Simulation summary

LDA run on ZrSr2Ba4O8 (I4/mmm, tetragonal) (remark: doubtful: it includes the strain energy of another functional's geometry) finished: E_mix (ref. Sr6ZrO8 and Ba6ZrO8, both Fm-3m) = 29.82 meV atom⁻¹